Q: What does DFT (PBEsol) give for cubic Rh₇Mg₄As₆ (space group Im-3m) (r2SCAN structure)?
A: The ballistic conductance per area (across the (001) plane) is 0.266 ×10¹⁵ S/m², the ballistic conductance per area (across the (110) plane) is 0.281 ×10¹⁵ S/m² and the ballistic conductance per area (across the (111) plane) is 0.291 ×10¹⁵ S/m².

Task: estimate the PBEsol ΔSCF on r2SCAN+rVV10 geometries result for a C atom (in C5H9N2, which has no bond to the surface; bonded to H and 2 N) of reacted 1,3-dimethylimidazol-2-ylidene (turned into C5H9N2 (with H from the slab, with no bond to the surface)) on (2×1)-reconstructed Si(100) surface with one Si–OH and one Si–H per dimer, all Si–OH on the same side of the row (coverage 0.85 per nm²) (remark: not checked against measurements; other products may be lower; less sure, as electrons probably drifted into a level that the hole pulls down).
Answer: core-level C 1s binding-energy shift (relative to C bonded to 2 N in gaseous IMe) 1.68 eV

Task: estimate the HSE06 ΔSCF on r2SCAN+rVV10 geometries result for a surface Hf atom (bonded to 6 O, and to O of the adsorbate; 1.1 Å below the adsorbate-free surface's top heavy atom) beside the adsorbed product of the step MoO2Cl2 → MoO2Cl* + Cl* on pristine monoclinic HfO₂(-111) (coverage 0.76 per nm²) (remark: its lab check passed, but had no case like this; the product may have lower forms; less sure for a transition metal in a compound).
Answer: core-level Hf 4f7/2 binding-energy shift (relative to the substrate's own line) -0.10 eV

Task: estimate the HSE06 on r2SCAN geometries result for a Ga atom (bonded to 5 O; 3.61 Å from the defect) at interstitial H (charge +1; as a hydroxyl; nearest metals Ga at 2.5 Å, In at 2.7 Å, Zn at 3.0 Å, In at 3.2 Å and Ga at 3.6 Å) in a-InGaZnO₄ (cooling rate 270 K/ps) (remark: such values missed their lab check; a learned potential made the glass; the sign means little, as η is near 1).
Answer: quadrupole coupling C_Q of ⁷¹Ga 7.7 MHz

Q: What does CCSD(T)//ωB97X-D3(BJ) give for the gas-phase dissociation CoMe(CO)2 → CoMe(CO) + CO (remark: not checked against measurements)?
A: The bond dissociation energy at 0 K is 0.88 eV.

Task: estimate the rev-vdW-DF2 result for one Bi atom on free-standing monolayer 1H-TaS2 with O in place of one S of the upper face (where it lands from above, in a periodic sheet of 48 atoms).
Answer: work function (on the atom's side) 5.22 eV

Q: What does PBEsol ΔSCF on r2SCAN+rVV10 geometries give for an O atom (bonded to C, and to 2 Mo of the surface) of intact adsorbed hexafluoroacetylacetone (enol) on bare Mo(110) (coverage 0.89 per nm²) (remark: its lab check passed, but had no case like this)?
A: The core-level O 1s binding energy (from the Fermi level, calibrated to one measured line) is 531.59 eV.

Q: What does CCSD(T)//ωB97X-D3(BJ) give for the gas-phase dissociation AlCl(SMe) → AlCl + SMe (remark: not checked against measurements)?
A: The bond dissociation energy at 0 K is 1.76 eV.

Q: What does RPBE give for O at the asymmetric 22° grain boundary (10 -9 -1 7)/(5 -11 6 7) in hcp Ru (lowest arrangement found, 3.37 solute atoms per nm²) (remark: not checked against measurements; a lower structure may exist)?
A: The segregation energy from its most stable site in bulk Ru (negative if bound) (mean per solute atom) is -2.36 eV.

Task: estimate the scalar-relativistic CCSD(T) result for an isolated pair of neutral Mg and Te atoms (lowest electronic state found, relative to the separate atoms) (remark: not checked against measurements).
Answer: interaction energy (2 Å apart) 0.472 eV, interaction energy (2.2 Å apart) -0.944 eV and interaction energy (2.4 Å apart) -1.373 eV

Task: estimate the HSE06 hybrid DFT result for the vacancy-C pair (VSi–CSi) in zinc-blende Si₀.₅Ge₀.₅ (an ordered alloy, charge +1, spin 1/2, about Cs symmetry, nucleus: Ge with 1 C at 2.07 Å and 2 Si at 2.47 Å, with the most spin) (remark: sensitive to the k-mesh).
Answer: net spin on the atom (in its Voronoi cell) 0.403 electrons, net s spin on the atom (in its PAW sphere) 0.043 electrons, net p spin on the atom (in its PAW sphere) 0.176 electrons and net d spin on the atom (in its PAW sphere) 0.001 electrons

Q: What does DFT (PBEsol) give for a rutile TiO₂/SnO₂ (110) superlattice (2 and 2 cation planes in turn, stress-free) (remark: not checked against measurements)?
A: The energy relative to 0.5 rutile TiO2 + 0.5 rutile SnO2 is 94.3 meV per formula unit.